DFT results

r2SCAN and r2SCAN+rVV10 gives CdZn4Te4S [Imm2, orthorhombic] a maximum Pockels coefficient r_max of 4.10 pm/V, a largest product of the cubed refractive index and the Pockels coefficient of 83.2 pm/V and a maximum n³r/ε with ε along the applied field of 8.12 pm/V.
r2SCAN + SOC predicts that the zirconium palladium arsenide Zr3Pd4As4 [Pm, monoclinic] (remark: The undoped crystal's own electrons and holes change the coefficient by 10 μV/K or more up to 10²⁰ per cm³ at 300 K, up to 10²¹ at 600 K and up to 10²¹ at 900 K, and the second set's often at heavier doping and lower temperature too. Those values, of which some even have their sign reversed, hang on the overlap, and on giving electrons and holes the same relaxation time. r2SCAN can close a real gap. HSE06 gives these bands no gap) has an intrinsic Seebeck coefficient at 300 K of -3 uV/K, an intrinsic Seebeck coefficient at 600 K of 2 uV/K and an intrinsic Seebeck coefficient at 900 K of 6 uV/K.